First-principles data

BEEF-vdW run on Ru2CuAl3 in Cmmm, (010) surface, 6.2 Å film finished: density of states within about 0.2 eV of the Fermi level = 0.453 states/eV per atom
EV93 run on Mn-Fe-Co-Ni compound Mn₁₀FeCoNi₈ in I4/m, #87 finished: density of states within about 0.4 eV of the Fermi level = 0.613 states/eV per atom, spin polarisation near the Fermi level = -13.87 %, largest spin moment on one atom = 3.596 μB
r2SCAN run on CoCu3 in P-6m2, (11-20) surface, 3.7 Å film finished: surface energy = 1.95 J/m2
PET-OMat-S (machine-learned potential) run on Rh-Ni-Al compound Rh₂NiAl in Fm3̄m, #225, substitutional gold on the nickel site, 1/8 substitution finished: substitution energy = 0.71 eV
PBEsol run on ZrS₂ (zirconium sulfide) in P2₁/m, #11, (100) surface, film 4.8 angstroms in thickness finished: surface energy = 0.22 J/m2
r2SCAN run on HgZn₇Se₈ (mercury zinc selenide) in Pm, #6, neutral vacant zinc site (site 7 of 7), 32-atom supercell finished: calculated widest gap near the Fermi level = 1.378 eV, calculated gap between filled and empty levels = 0.000 eV
r2SCAN+rVV10 run on SnGe₂ (tin germanide) in I4₁/amd, #141, substitutional arsenic on the tin site, 1/10 substitution finished: density of states within about 0.4 eV of the Fermi level = 0.153 states/eV per atom
HSE06 run on InGa₂AlP₄ (indium gallium aluminum phosphide) in Pm, #6, substitutional lead on the indium site, 1/4 substitution finished: substitution energy = 2.13 eV
HSEsol run on (010) Ni₂Sr₂As₂N surface in C2/m, #12, film 9.9 angstroms in thickness finished: density of states within about 0.2 eV of the Fermi level = 0.315 states/eV per atom
TASK run on HgZn2SSe2 in I-4m2, (100) surface, 6.0 Å film finished: ionization energy = 5.60 eV
rVV10 run on Pt₂Nb₂S₇Br in Cm, #8, two widely spaced dopants finished: interaction energy of the pair (negative for attraction) = 0.873 eV
PBEsol run on Na₂MgIrO₄ (sodium magnesium iridium oxide) in P2/m, #10 finished: bulk modulus = 112 GPa